{"compound": "amorphous-phase HfO2, θ(F) = 6.7 nm⁻²", "system": "reaction Hf(PMe3)* + PMe3(g) → Hf(PMe3)2* at a top Hf atom (originally bonded to 5 F and 1 O), surface unit cell of 1.19 nm²", "method": "r2SCAN+rVV10", "remark": "not checked against measurements; a state may be metastable; crowded by its periodic images; one patch of a glass that a learned potential made; the surface is metastable, as it has a lower form", "ligand-uptake reaction energy [eV]": -0.23}